crystal & symmetry & case & functional & computed band gap [eV] \\
\hline
Sc$_{2}$HfCu & - & thin film exposing the (110) face, thickness t ≈ 9 Å (ordered-cell indices), Ag substitution at the outermost Cu sites & DFT-r2SCAN & 0.00 \\
CoNi$_{3}$ & P$\bar{6}$m2 & (11$\bar{2}$0)-oriented surface, 6.1 Å thick film & DFT-HSE06 & 0.00 \\